NbSn2 [I4/mmm], (001) surface, 9.3 Å film by PBEsol -> surface energy 1.2 J/m2
(110)-oriented tetragonal Fe5V4Nb surface [P4/mmm], film thickness 4.0 Å by PET-OMat-S (machine-learned potential) -> surface energy 2.5 J/m2
(100)-oriented orthorhombic Si2CSn surface [Fmm2], film thickness 5.5 Å by r2SCAN -> surface energy 1.1 J/m2
(001)-oriented orthorhombic Zr2BN surface [Cmcm], film thickness 8.0 Å by PBEsol -> surface energy 2.8 J/m2